{"formula": "germanium (Ge)", "sg": "P63/mmc", "case": "I1-type BSF on (0001), repeated every 50 Å", "xc": "r2SCAN", "remark": "not checked against measurements; a shift away from the gap comes only from the repetition", "computed narrowing of the energy gap E_g [eV]": -0.017, "valence-band offset relative to the perfect crystal (positive when the edge is higher) [eV]": -0.012, "ΔE_c relative to the perfect crystal (positive = higher in energy) [eV]": 0.005}
{"formula": "gallium nitride (GaN)", "sg": "P63mc", "case": "IDB* inversion domain boundary on (10-10), repeated every 30 Å", "xc": "TASK on r2SCAN geometries", "remark": "not checked against measurements; a shift away from the gap comes only from the repetition", "computed narrowing of the energy gap E_g [eV]": 0.007, "valence-band offset relative to the perfect crystal (positive when the edge is higher) [eV]": 0.023, "ΔE_c relative to the perfect crystal (positive = higher in energy) [eV]": 0.017}
{"formula": "GaP", "sg": "P63mc", "case": "I1 stacking fault on (0001), repeated every 48 Å", "xc": "TASK on r2SCAN geometries", "remark": "not checked against measurements; a shift away from the gap comes only from the repetition", "computed narrowing of the energy gap E_g [eV]": -0.014, "valence-band offset relative to the perfect crystal (positive when the edge is higher) [eV]": -0.005, "ΔE_c relative to the perfect crystal (positive = higher in energy) [eV]": 0.010}
{"formula": "indium arsenide (InAs)", "sg": "P63mc", "case": "IDB* inversion domain boundary on (10-10), repeated every 30 Å", "xc": "TASK on r2SCAN geometries", "remark": "not checked against measurements; a shift away from the gap comes only from the repetition", "computed narrowing of the energy gap E_g [eV]": -0.029, "valence-band offset relative to the perfect crystal (positive when the edge is higher) [eV]": -0.004, "ΔE_c relative to the perfect crystal (positive = higher in energy) [eV]": 0.025}